* bare (111) face of copper, inhibitor layer of chlorotrimethylsilane (bound by SiMe3Cl → SiC3H9* + Cl*), simulation cell cross-section 1.48 nm²: optB88-vdW//r²SCAN+rVV10 (remark: r2SCAN+rVV10 missed its lab check on layers' densities and losses; this layer may not form) differential adsorption reaction energy per molecule, 0 → 0.7 molecules/nm² (negative = exothermic) -0.60 eV, differential adsorption reaction energy per molecule, 0.7 → 1.3 molecules/nm² (negative = exothermic) -0.72 eV, differential adsorption reaction energy per molecule, 1.3 → 2 molecules/nm² (negative = exothermic) -0.88 eV, differential adsorption reaction energy per molecule, 2 → 2.7 molecules/nm² (negative = exothermic) 1.04 eV
* amorphous HfO2 with 6.7 OH per nm², inhibitor layer of bis(dimethylamino)dimethylsilane (bound by SiMe2(NMe2)2 + H* → SiC4H12N* + C2H7N), 1.19 nm² cell: optB88-vdW//r²SCAN+rVV10 (remark: r2SCAN+rVV10 missed its lab check on layers' densities and losses; one patch of a glass that a learned potential made; sensitive to the site; the full layer is bonded otherwise than a lone molecule) differential adsorption reaction energy per molecule, 0.8 → 1.7 molecules/nm² (negative = exothermic) -1.38 eV, differential adsorption reaction energy per molecule, 1.7 → 2.5 molecules/nm² (negative = exothermic) -0.69 eV
* Mo(110) (clean surface), ordered monolayer of the phosphonic acid C8H19O3P (R-PO(OH)2 → RPO3* + H2, R = octyl): rev-vdW-DF2 (remark: not checked against measurements; a small difference, which magnifies errors) incremental reaction energy per added molecule (3.58 → 4.09 nm⁻², negative if exothermic) -3.3 eV, incremental reaction energy per added molecule (4.09 → 4.77 nm⁻², negative if exothermic) -3.3 eV
* amorphous SiO<sub>2</sub> surface with an OH density of 4.1 nm⁻², inhibitor layer of phenylphosphonic acid (bound by PhPO3H2 + OH* → PC6H6O3* + H2O), simulation cell cross-section 1.45 nm²: optB88-vdW//r²SCAN+rVV10 (remark: r2SCAN+rVV10 missed its lab check on layers' densities and losses; one patch of a glass that a learned potential made; the slab has a lower form) differential adsorption reaction energy per molecule, 0 → 0.7 molecules/nm² (negative = exothermic) -1.02 eV, differential adsorption reaction energy per molecule, 0.7 → 1.4 molecules/nm² (negative = exothermic) -0.85 eV, differential adsorption reaction energy per molecule, 1.4 → 2.1 molecules/nm² (negative = exothermic) -1.62 eV, differential adsorption reaction energy per molecule, 2.1 → 2.8 molecules/nm² (negative = exothermic) -0.58 eV, differential adsorption reaction energy per molecule, 2.8 → 3.4 molecules/nm² (negative = exothermic) -0.44 eV, differential adsorption reaction energy per molecule, 3.4 → 4.1 molecules/nm² (negative = exothermic) -0.14 eV